Computed values

When rock-salt hafnium nitride in Fm-3m is calculated with SCAN, the electronic density of states near the Fermi level (within about 0.2 eV) is 0.292 states/eV per atom and the average Fermi velocity is 11.29 10⁵ m/s.
When TaZrBa₂O₆ in P4/mmm is calculated with PBE, the electronic density of states near the Fermi level (within about 0.2 eV) is 0.188 states/eV per atom.